Calculated properties

We ran B2GP-PLYP-D3(BJ)//ωB97X-D3(BJ) on gaseous SH(OEt) (name: ethoxohydridosulfur) (remark: not checked against measurements) and found that its IE_v is 9.34 eV, its IE_ad is 8.57 eV, its adiabatic electron affinity EA_ad is 0.27 eV and its vertical detachment energy of the anion is 2.47 eV. We ran HSE on an O vacancy with added N near the interface of amorphous Al2O3 on amorphous InGaZn4O7 (5.2 Å into the amorphous Al2O3 from interface 1) (remark: one site in one model) and found that its net spin moment, q = -1 is 0.00 μ_B, its shortest interatomic distance from the N atom to a bonded neighbour, Al, charge state -1 is 1.778 Å and its atomic charge of N in the intrinsic atomic orbital basis, charge state -1 is -1.14 e.